We ran GGA-PBE on In3GaP4 in P-43m (on the lattice of In3GaAs4) (remark: doubtful) and found that its polycrystalline P-wave velocity is 4.176 km s⁻¹, its transverse wave speed c_T in a polycrystalline solid is 2.575 km s⁻¹ and its Θ_D (elastic) is 278.1 K.
We ran MACE-MPA-0 (machine-learned potential) on cubic Pb3CaCs4Br12 in Im-3m, #229 and found that its polycrystalline P-wave velocity is 2.721 km s⁻¹, its transverse wave speed c_T in a polycrystalline solid is 1.415 km s⁻¹ and its Θ_D (elastic) is 135.2 K.